Relaxed structures from a DFT study of O on N's site next to a vacancy of N in AlN (P63mc)

They can include metastable forms, forms that only their symmetry keeps from distorting, and reference structures, such as a clean host or a free molecule. Many lattices were held, and may come from another functional. Learned potentials proposed many of the starting structures, and made any amorphous part.

A supercell with the defect (36 Al, 34 N and 1 O atoms, charge -1, net moment 1 μB), relaxed in r2SCAN:
71
Lattice="-7.7678 -2.6908 -4.9789 7.7678 2.6908 -4.9789 4.6607 -8.0725 4.9789" pbc="T T T"
N -1.528 -0.835 -8.055
N 1.528 -0.887 -8.038
Al -0.031 -1.809 -7.461
N 1.546 -4.49 -5.567
N 4.657 -4.485 -5.558
N 3.099 -1.8 -5.635
N 4.661 0.906 -5.639
N -0.004 -1.8 -5.55
N -3.106 -1.713 -5.494
O -1.454 -4.546 -5.277
Al -3.103 -3.591 -5.17
Al 1.556 -6.28 -4.966
Al 4.662 -6.272 -4.959
Al 3.111 -3.57 -4.978
Al -1.54 -0.869 -4.954
Al 1.586 -0.907 -4.977
Al 4.685 -0.909 -5.011
Al 6.196 1.781 -4.973
Al 0.049 -3.571 -4.942
N -3.104 -3.593 -3.172
N -4.677 -6.309 -3.063
N -1.548 -6.329 -3.065
N 1.541 -6.287 -3.067
N 7.746 -6.252 -3.061
N 4.669 -6.245 -3.059
N 0.019 -3.575 -3.071
N 3.072 -3.635 -3.081
N 6.2 -3.516 -3.078
N -1.518 -0.886 -3.068
N 1.628 -0.919 -3.067
N 7.71 -0.906 -3.08
Al 5.839 -1.567 -2.748
Al -1.557 -4.491 -2.563
Al -3.103 -1.802 -2.552
Al -3.115 -7.191 -2.47
Al 0.015 -7.217 -2.469
Al 6.207 -7.168 -2.472
Al 3.116 -7.145 -2.477
Al -4.657 -4.481 -2.549
Al 1.539 -4.498 -2.466
Al 4.666 -4.431 -2.487
Al 7.739 -4.444 -2.484
Al 0.037 -1.789 -2.475
Al 9.268 -1.794 -2.489
Al 3.22 -1.844 -2.437
Al 4.769 0.823 -2.436
N -1.522 -4.504 -0.695
N -1.555 -9.867 -0.576
N -0.01 -7.173 -0.577
N 6.216 -7.175 -0.57
N 3.118 -7.15 -0.575
N 1.54 -4.499 -0.572
N 4.666 -4.464 -0.575
N 7.769 -4.488 -0.578
N 10.876 -4.479 -0.575
N -0.013 -1.792 -0.585
N 3.036 -1.83 -0.518
Al -0.014 -8.951 0.03
Al 1.544 -6.285 0.016
Al 4.671 -6.27 0.016
Al 7.797 -6.305 0
Al -1.563 -6.248 -0.003
Al -0.029 -3.592 -0.002
Al 3.083 -3.605 0.029
Al 6.229 -3.641 0.042
Al 1.525 -0.899 0.03
N 1.553 -6.284 1.914
N 4.682 -6.295 1.916
N 7.828 -6.337 1.912
Al 3.113 -7.175 2.508
Al 6.254 -7.2 2.5

A supercell with the defect (36 Al, 34 N and 1 O atoms, charge -1, net moment 1 μB), relaxed in HSE06:
71
Lattice="-7.7678 -2.6908 -4.9789 7.7678 2.6908 -4.9789 4.6607 -8.0725 4.9789" pbc="T T T"
N -1.526 -0.833 -8.055
N 1.528 -0.886 -8.038
Al -0.03 -1.809 -7.462
N 1.546 -4.49 -5.567
N 4.657 -4.486 -5.558
N 3.098 -1.8 -5.638
N 4.661 0.907 -5.641
N -0.004 -1.8 -5.549
N -3.107 -1.715 -5.493
O -1.455 -4.545 -5.271
Al -3.103 -3.591 -5.16
Al 1.556 -6.28 -4.966
Al 4.662 -6.273 -4.96
Al 3.112 -3.57 -4.978
Al -1.54 -0.869 -4.954
Al 1.587 -0.908 -4.978
Al 4.685 -0.908 -5.014
Al 6.196 1.78 -4.973
Al 0.049 -3.571 -4.942
N -3.105 -3.593 -3.169
N -4.677 -6.309 -3.063
N -1.548 -6.331 -3.065
N 1.54 -6.287 -3.067
N 7.745 -6.251 -3.061
N 4.671 -6.244 -3.059
N 0.02 -3.574 -3.071
N 3.071 -3.636 -3.08
N 6.199 -3.512 -3.078
N -1.517 -0.886 -3.068
N 1.63 -0.92 -3.067
N 7.71 -0.905 -3.08
Al 5.837 -1.564 -2.749
Al -1.556 -4.492 -2.564
Al -3.103 -1.8 -2.552
Al -3.115 -7.192 -2.47
Al 0.015 -7.218 -2.469
Al 6.207 -7.168 -2.472
Al 3.117 -7.143 -2.478
Al -4.658 -4.482 -2.55
Al 1.538 -4.499 -2.466
Al 4.667 -4.431 -2.488
Al 7.738 -4.443 -2.485
Al 0.037 -1.789 -2.475
Al 9.268 -1.794 -2.49
Al 3.215 -1.85 -2.436
Al 4.773 0.83 -2.434
N -1.522 -4.504 -0.699
N -1.555 -9.867 -0.577
N -0.011 -7.174 -0.577
N 6.216 -7.175 -0.569
N 3.117 -7.15 -0.575
N 1.541 -4.499 -0.572
N 4.666 -4.464 -0.576
N 7.768 -4.488 -0.578
N 10.876 -4.48 -0.575
N -0.013 -1.791 -0.585
N 3.038 -1.828 -0.517
Al -0.015 -8.951 0.03
Al 1.544 -6.285 0.016
Al 4.671 -6.27 0.016
Al 7.798 -6.305 0
Al -1.564 -6.247 -0.004
Al -0.03 -3.591 -0.003
Al 3.083 -3.605 0.028
Al 6.228 -3.641 0.042
Al 1.525 -0.898 0.03
N 1.553 -6.284 1.914
N 4.683 -6.296 1.916
N 7.831 -6.34 1.912
Al 3.113 -7.175 2.508
Al 6.255 -7.201 2.5

A supercell with the defect (36 Al, 34 N and 1 O atoms, charge -1, net moment 1 μB), relaxed in PBEsol:
71
Lattice="-7.7678 -2.6908 -4.9789 7.7678 2.6908 -4.9789 4.6607 -8.0725 4.9789" pbc="T T T"
N -1.529 -0.835 -8.056
N 1.527 -0.886 -8.039
Al -0.031 -1.808 -7.461
N 1.551 -4.491 -5.567
N 4.658 -4.485 -5.556
N 3.1 -1.798 -5.64
N 4.659 0.904 -5.644
N -0.003 -1.798 -5.55
N -3.109 -1.715 -5.5
O -1.449 -4.548 -5.31
Al -3.104 -3.59 -5.163
Al 1.558 -6.281 -4.965
Al 4.661 -6.273 -4.959
Al 3.114 -3.567 -4.978
Al -1.541 -0.869 -4.958
Al 1.587 -0.906 -4.978
Al 4.675 -0.903 -4.988
Al 6.194 1.777 -4.974
Al 0.053 -3.57 -4.946
N -3.102 -3.595 -3.181
N -4.676 -6.308 -3.065
N -1.548 -6.326 -3.065
N 1.539 -6.287 -3.066
N 7.744 -6.252 -3.061
N 4.67 -6.242 -3.058
N 0.014 -3.576 -3.072
N 3.07 -3.633 -3.081
N 6.202 -3.507 -3.069
N -1.517 -0.887 -3.069
N 1.63 -0.92 -3.067
N 7.709 -0.91 -3.071
Al 5.863 -1.577 -2.703
Al -4.657 -4.481 -2.554
Al -1.56 -4.49 -2.555
Al -3.103 -1.803 -2.557
Al -3.115 -7.191 -2.47
Al 0.014 -7.219 -2.469
Al 6.206 -7.168 -2.472
Al 3.115 -7.143 -2.478
Al 1.535 -4.498 -2.465
Al 4.665 -4.43 -2.487
Al 7.741 -4.446 -2.484
Al 0.038 -1.789 -2.477
Al 9.273 -1.795 -2.489
Al 3.228 -1.838 -2.449
Al 4.771 0.812 -2.447
N -1.533 -4.498 -0.685
N -1.557 -9.867 -0.578
N -0.014 -7.17 -0.575
N 6.214 -7.174 -0.569
N 3.115 -7.149 -0.575
N 1.536 -4.498 -0.571
N 4.663 -4.464 -0.576
N 7.771 -4.491 -0.578
N 10.876 -4.482 -0.574
N -0.014 -1.793 -0.585
N 3.038 -1.826 -0.524
Al -0.017 -8.95 0.027
Al 1.542 -6.285 0.017
Al 4.67 -6.269 0.016
Al 7.797 -6.307 0
Al -1.567 -6.244 0.002
Al -0.034 -3.59 0.003
Al 3.081 -3.603 0.024
Al 6.229 -3.644 0.038
Al 1.524 -0.898 0.028
N 1.554 -6.285 1.916
N 4.682 -6.295 1.917
N 7.831 -6.34 1.912
Al 3.113 -7.177 2.508
Al 6.253 -7.201 2.499

A supercell with the defect (36 Al, 34 N and 1 O atoms, charge -1, net moment 1 μB), relaxed in RPBE:
71
Lattice="-7.7678 -2.6908 -4.9789 7.7678 2.6908 -4.9789 4.6607 -8.0725 4.9789" pbc="T T T"
N -1.531 -0.837 -8.055
N 1.527 -0.887 -8.038
Al -0.032 -1.808 -7.461
N 1.552 -4.49 -5.566
N 4.658 -4.485 -5.556
N 3.101 -1.796 -5.639
N 4.659 0.902 -5.643
N -0.003 -1.797 -5.549
N -3.11 -1.714 -5.501
O -1.448 -4.548 -5.329
Al -3.107 -3.588 -5.173
Al 1.558 -6.28 -4.965
Al 4.661 -6.273 -4.959
Al 3.115 -3.565 -4.977
Al -1.542 -0.869 -4.958
Al 1.588 -0.905 -4.978
Al 4.674 -0.902 -4.978
Al 6.193 1.776 -4.974
Al 0.054 -3.569 -4.948
N -3.101 -3.596 -3.185
N -4.677 -6.308 -3.064
N -1.548 -6.325 -3.066
N 1.539 -6.286 -3.065
N 7.745 -6.252 -3.061
N 4.669 -6.242 -3.058
N 0.013 -3.577 -3.073
N 3.07 -3.63 -3.08
N 6.203 -3.507 -3.066
N -1.516 -0.888 -3.069
N 1.633 -0.92 -3.068
N 7.706 -0.911 -3.067
Al 5.856 -1.575 -2.701
Al -4.655 -4.48 -2.554
Al -1.562 -4.489 -2.553
Al -3.102 -1.805 -2.557
Al -3.115 -7.19 -2.47
Al 0.014 -7.22 -2.47
Al 6.206 -7.168 -2.472
Al 3.114 -7.144 -2.478
Al 1.535 -4.496 -2.465
Al 4.664 -4.429 -2.487
Al 7.741 -4.447 -2.483
Al 0.04 -1.79 -2.477
Al 3.238 -1.832 -2.452
Al 9.272 -1.795 -2.489
Al 4.769 0.801 -2.451
N -1.535 -4.497 -0.682
N -1.557 -9.867 -0.577
N -0.016 -7.17 -0.575
N 6.214 -7.173 -0.569
N 3.115 -7.148 -0.575
N 1.534 -4.497 -0.569
N 4.663 -4.464 -0.576
N 7.772 -4.492 -0.577
N 10.876 -4.482 -0.574
N -0.014 -1.793 -0.584
N 3.036 -1.826 -0.525
Al -0.017 -8.951 0.027
Al 1.541 -6.285 0.017
Al 4.669 -6.269 0.016
Al 7.798 -6.308 0
Al -1.568 -6.243 0.005
Al -0.036 -3.59 0.006
Al 3.08 -3.602 0.024
Al 6.229 -3.645 0.037
Al 1.523 -0.898 0.027
N 1.554 -6.285 1.916
N 4.683 -6.294 1.917
N 7.831 -6.342 1.912
Al 3.113 -7.177 2.508
Al 6.254 -7.201 2.498
